Simulation summary

A surface O atom (bonded to Si, and to Si of the adsorbate; 0.4 Å below the adsorbate-free surface's top heavy atom) beside the adsorbed product of the step O-H* + SiPh(OMe)3 → O-Si(OMe)3* + C6H6 on α-cristobalite SiO2(101) with 4.9 single silanols per nm² (coverage 0.61 per nm²) was studied in r2SCAN+rVV10 (remark: the product may have lower forms), where its interatomic distance between bonded O and Si atoms equals 1.61 Å and its distance from surface O to the bonded Si atom of the adsorbate equals 1.61 Å.